DFT results

Li2AgF6(100) slab (space group P42/mnm, #136), 9.5 Å film
functional: SevenNet-0 (machine-learned potential)
surface energy γ: 0.26 J m-2

rock-salt AlN(001) slab, 8.1 Å film
functional: DFT-r2SCAN
electron affinity χ: 1.18 eV
experiment: AlN (wurtzite, P63mc): electron affinity = 1.9 eV (298 K)

NbW2Si6 (space group C2/m, #12)
functional: DFT-PBE
enthalpy of formation: -0.38 eV atom⁻¹

Na3SbO4 (space group P2/c, #13), N_O defect (5-fold site), 6.25% N
functional: DFT-r2SCAN
remark: doubtful
maximum spin magnetic moment on a single atom: 0.595 μB

WTi5C6 (space group C2/m), (100) surface, 6.4 Å film
functional: DFT-PBE
theoretical VBM–CBM gap: 0.00 eV

Bi2Sb2Se3Te3 (space group Cm, #8), freestanding sheet, 1 layer
functional: PBE+D3
remark: doubtful
electron effective mass: 0.12 m_e

Ta2GeTe(010) slab (space group Imm2, #44), 7.2 Å film
functional: DFT-PBE
remark: doubtful: it includes the strain energy of another functional's geometry
surface energy γ: 1.68 J m-2

Cs2Na2TeS (space group P4mm, #99)
functional: PBE+D3
theoretical largest eigenvalue gap in the neighborhood of the Fermi level: 2.030 eV
theoretical occupied-unoccupied gap: 2.030 eV